DFT results

Compound	Space group	Case	Functional	Remark	γ_surf [J/m^2]
potassium hexafluoroiridate(V) (KIrF6)	R-3m, no. 166	(11-20) surface plane, 11.4 Å thick film	r2SCAN+rVV10	doubtful: it includes the strain energy of another functional's geometry	0.18
(110)-oriented ZnAuYLa surface	P4mm, no. 99	5.1 Å thick film	SCAN+rVV10	doubtful: it includes the strain energy of another functional's geometry	1.13